OH-terminated amorphous HfO2 (6.7 OH nm⁻²), tetraisopropoxohafnium adsorbed on a full inhibitor layer of (dimethylamino)trimethylsilane (bound by SiMe3(NMe2) + H* → SiC3H9* + C2H7N; 2.5 per nm²), less one molecule per cell,, in-plane cell area 1.19 nm², pressure of the gas 10 Pa by transition-state theory on optB88-vdW//r2SCAN+rVV10 (remark: not checked against measurements; one patch of a glass that a learned potential made; with estimated vibrations) → log10 of the equilibrium fractional coverage by the intact molecule, ignoring reactions (250 °C) -1.6